DFT results

Formula, Space group, Functional, Remark, Formation energy from the elements [eV per atom]
Rh2Cu3, R-3m, MACE-MPA-0 (machine-learned potential), -, 0.20
HfHgSe₂, "R3̄m, #166", SCAN, -, -1.06
ordered In₀.₅Al₀.₅As₀.₂₅P₀.₇₅, "P4̄m2, #115", DFT-r2SCAN, -, -0.52
ordered In₀.₅Al₀.₂₅Ga₀.₂₅Sb₀.₂₅As₀.₇₅, "Cm, #8", SevenNet-0+D3(BJ) (machine-learned potential), -, -0.21
ordered Si₀.₃Ge₀.₇, "R3m, #160", MS-PBEl, doubtful: it includes the strain energy of another functional's geometry, 0.02
CsTlGeCl₅Br, "Imm2, #44", mBEEF, -, -1.32
Sn₅GeSiC, "Pm, #6", DFT-HSE06, doubtful: it includes the strain energy of another functional's geometry, 0.44
Ba₂Al, "I4/mmm, #139", DFT-r2SCAN, -, -0.12
KBaV2O6, Fm-3m, DFT-r2SCAN, -, -2.66
SrPd₂SiAs, "I4mm, #107", SevenNet-0 (machine-learned potential), -, -0.83
YGeS, "P4/nmm, #129", DFT-r2SCAN, -, -1.55
Mg₄RhAg, "P4/mmm, #123", PET-OMAD-S (machine-learned potential), -, -0.26